DFT results

harmonic transition-state theory on rev-vdW-DF2 run on step cyclo[C(CH3)(O)CHCHCHCH]* → (C5H4CH3)* + O* on Rh(100) (remark: this method missed its lab check on barriers) finished: log10 of the forward rate constant in s⁻¹ at 200 °C = 6.8, log10 of the forward rate constant in s⁻¹ at 300 °C = 8.0, log10 of the forward rate constant in s⁻¹ at 400 °C = 8.8, log10 kb (s⁻¹ per site, unit coverages) at 300 °C = -0.4
harmonic transition-state theory on optB88-vdW//rev-vdW-DF2 run on reaction Cu(acac)2* → Cu(CH3C(O)CHC(CH2)O)(acac)* + H* on Al-terminated θ-CuAl2(001) precovered with 2.7 C2H5 per nm², 1.83 nm² cell, acac: acetylacetonate (remark: the same calculation in rev-vdW-DF2 missed its lab check on clean surfaces' barriers; the surface itself rearranges; it may split as it lands; may be too fast, as any rise to the separated fragments isn't counted) finished: log10 of the forward rate constant in s⁻¹ at 200 °C = 3.1, log10 of the forward rate constant in s⁻¹ at 300 °C = 4.8, log10 of the forward rate constant in s⁻¹ at 400 °C = 6.1
harmonic transition-state theory on RPBE//rev-vdW-DF2 run on HCHO* → HCO* + H* on Ru(0001) precovered with 11.8 O/nm², cell cross-section 1.02 nm^2 (remark: the barrier may be too high, as the path starts above the reactants' lowest state; the reactant is unbound in this method, so this means little) finished: log10 of the forward rate constant in s⁻¹ at 200 °C = 8.1, log10 of the forward rate constant in s⁻¹ at 300 °C = 9.1, log10 of the forward rate constant in s⁻¹ at 400 °C = 9.8
harmonic transition-state theory on RPBE//rev-vdW-DF2 run on reaction IrO(EtCp)* → IrO* + (EtCp)* on Ir(100) (remark: an adsorbate's ring lies on the surface, and has nearly left its metal) finished: log10 of the forward rate constant in s⁻¹ at 200 °C = 11.2, log10 of the forward rate constant in s⁻¹ at 300 °C = 11.6, log10 of the forward rate constant in s⁻¹ at 400 °C = 12.0
harmonic transition-state theory on RPBE//rev-vdW-DF2 run on bond scission of adsorbed CHNCH that gives CHNC* and H* on platinum (111) finished: log10 of the forward rate constant in s⁻¹ at 200 °C = 4.1, log10 of the forward rate constant in s⁻¹ at 300 °C = 5.7, log10 of the forward rate constant in s⁻¹ at 400 °C = 6.9, log10 kb (s⁻¹ per site, unit coverages) at 300 °C = 6.9
harmonic transition-state theory on r2SCAN+rVV10//rev-vdW-DF2 run on the reaction CHOH* → COH* + H* on Mo/Si-terminated tetragonal MoSi2(110) (remark: the same calculation in rev-vdW-DF2 missed its lab check on barriers) finished: log10 of the forward rate constant in s⁻¹ at 200 °C = 10.8, log10 of the forward rate constant in s⁻¹ at 300 °C = 11.3, log10 of the forward rate constant in s⁻¹ at 400 °C = 11.7, log10 kb (s⁻¹ per site, unit coverages) at 300 °C = 6.2
harmonic transition-state theory on r2SCAN+rVV10//rev-vdW-DF2 run on elementary step *Si2Cl6 → *SiCl2SiCl3 + *Cl on Si-terminated C54-TiSi2(111) in the presence of 8.8 preadsorbed CH3 per nm², cell cross-section 1.36 nm^2 (remark: the same calculation in rev-vdW-DF2 missed its lab check on clean surfaces' barriers; the surface itself rearranges; may include a further rebuilding of the surface; the barrier may be too low, as DFT didn't follow the whole path; may be too fast, as any rise to the separated fragments isn't counted) finished: log10 of the forward rate constant in s⁻¹ at 200 °C = -5.3, log10 of the forward rate constant in s⁻¹ at 300 °C = -2.1, log10 of the forward rate constant in s⁻¹ at 400 °C = 0.1, log10(sr) at 300 °C, with sr the reactive sticking coefficient without blocking by the layer = -15.5
harmonic transition-state theory on r2SCAN+rVV10//rev-vdW-DF2 run on CH3NH2* dissociation to CH2NH2* + H* on the (110) face of Al-terminated D0₂₃ (ZrAl3-type) ZrAl3 (remark: the same calculation in rev-vdW-DF2 missed its lab check on barriers) finished: log10 of the forward rate constant in s⁻¹ at 200 °C = -2.9, log10 of the forward rate constant in s⁻¹ at 300 °C = -0.2, log10 of the forward rate constant in s⁻¹ at 400 °C = 1.7, log10 kb (s⁻¹ per site, unit coverages) at 300 °C = -1.6, common logarithm of the reaction probability per molecule striking the surface from the gas at 300 °C = -6.4
harmonic transition-state theory on optB88-vdW//rev-vdW-DF2 run on surface reaction Mo(C6H6)(CO)3* → Mo(cyclo[CCHCHCHCHCH])(CO)3* + H* on Mo(110) precovered to 9.1 × 10¹⁴ NH per cm², cell cross-section 1.75 nm^2 (remark: the same calculation in rev-vdW-DF2 missed its lab check on clean surfaces' barriers; the layer rearranges into a lower form than its reference; the barrier may be too high, as the path starts above the reactants' lowest state; counts from the reactant's rearranged layer; the top may be too high, as its layer is in a higher form than the reactant's; may be too fast, as any rise to the separated fragments isn't counted) finished: log10 of the forward rate constant in s⁻¹ at 200 °C = -1.1, log10 of the forward rate constant in s⁻¹ at 300 °C = 1.6, log10 of the forward rate constant in s⁻¹ at 400 °C = 3.4
harmonic transition-state theory on RPBE//rev-vdW-DF2 run on the reaction Co(CO)2* → Co(CO)* + CO* on Al/Co-terminated CoAl(110) precovered with 5.5 AlCl per nm², 0.91 nm² cell (remark: the layer rearranges into a higher form than its reference, and a lower one may exist; no saddle, as the path falls straight to the products) finished: log10 of the forward rate constant in s⁻¹ at 200 °C = 10.0, log10 of the forward rate constant in s⁻¹ at 300 °C = 10.4, log10 of the forward rate constant in s⁻¹ at 400 °C = 10.7
harmonic transition-state theory on rev-vdW-DF2 run on the reaction Ni(CH3N(CH3)CH2C(CH3)O)* → Ni* + CH3N(CH3)CH2C(CH3)O* on Al-terminated Ni2Al3(10-11) (remark: this method missed its lab check on barriers; the saddle has no imaginary mode on a rigid slab; an earlier saddle may be higher) finished: log10 of the forward rate constant in s⁻¹ at 200 °C = 3.9, log10 of the forward rate constant in s⁻¹ at 300 °C = 5.3, log10 of the forward rate constant in s⁻¹ at 400 °C = 6.3
harmonic transition-state theory on r2SCAN+rVV10//rev-vdW-DF2 run on reaction Ni(tmeda)Cl2* + Si* → Ni(tmeda)Cl* + SiCl* on Ni/Si-terminated NiSi(010) (axes b < a < c), tmeda: tetramethylethylenediamine (remark: the same calculation in rev-vdW-DF2 missed its lab check on barriers; a lower minimum lies just before the saddle; only an estimate, as no saddle converged; further bonds break past the saddle) finished: log10 k_fwd (s⁻¹ per site, unit coverages) at 200 °C = 12.2, log10 k_fwd (s⁻¹ per site, unit coverages) at 300 °C = 12.3, log10 k_fwd (s⁻¹ per site, unit coverages) at 400 °C = 12.4
harmonic transition-state theory on optB88-vdW//rev-vdW-DF2 run on reaction WH2Cp2* + H* → WHCp2* + H2* on W(110) (remark: the same calculation in rev-vdW-DF2 missed its lab check on barriers; an adsorbate's ring lies on the surface, and has nearly left its metal; the barrier may be far too high, as the path may not begin at the reactant's lowest pose) finished: log10 k_fwd (s⁻¹ per site, unit coverages) at 200 °C = -6.0, log10 k_fwd (s⁻¹ per site, unit coverages) at 300 °C = -2.5, log10 k_fwd (s⁻¹ per site, unit coverages) at 400 °C = 0.0, log10 kb (s⁻¹ per site, unit coverages) at 300 °C = 4.0